First-principles data

Compound	Case	Theory	Remark	Result
bare rutile TiO$_{2}$(110)	ordered monolayer of the phosphonic acid C11H25O3P (R-PO(OH)2 → RPO3H* + H*, R = undecyl, H* on a surface anion), grafting density 3.49 molecules/nm², 2 per simulation cell	rev-vdW-DF2	this kind of calculation missed its lab check; sensitive to the slab's thickness; such changes were mostly too negative; protons moved, so the layer isn't quite the equation's product	vacuum level shift ΔE$_{vac}$ on coating, excluding band bending -1.41 eV
bare Pt(111)	ordered monolayer of the sulfonic acid C10H5F17O3S (R-SO3H → RSO3* + ½ H2, R = 1H,1H,2H,2H-perfluorodecyl), 2.5 molecules per nm², 1 per cell	BEEF-vdW on rev-vdW-DF2 geometries	this kind of calculation missed its lab check; such changes were mostly too negative	work function shift ΔΦ on coating -0.23 eV